DFT results

According to r2SCAN, interfacial diffusion of H at the Ir(111)/α-Al₂O₃(0001) coincidence interface with Al termination (3:1 coincidence cell, rotation angle 30°, Al₂O₃ strained by -1.1% and -1.1%) (remark: this method missed its lab check; an idealized interface; the cell's two interfaces act on each other across the thin layer) has an energy of the substitutional H above the most stable state of H there of 0.71 eV and an energy of the interstitial H above the most stable state of H there of 0.00 eV.